Computed values

Q: What does HSE06 give for MgCu2SiSe4 (space group I-42m)?
A: The calculated minimum vertical band gap is 2.019 eV.

Q: What does TM give for an iridium-for-platinum substitution (Ir_Pt) in PtPd6Au (space group P4/mmm) (1 in 4)?
A: The electronic DOS in a window of about ±0.4 eV centered on the Fermi energy is 1.518 states/eV per atom.

Q: What does PET-OMat-S (machine-learned potential) give for a tin-for-gallium substitution (Sn_Ga) (site 2 of 3) in ordered SrGa1.5Al0.5 (space group P-6m2) (1 in 12)?
A: The energy of substitution is -0.2 eV.

Task: estimate the HSE06 result for the (100) face of PtPd6Ag2 (space group C2/m) (4.1 Å film).
Answer: calculated energy gap 0.0 eV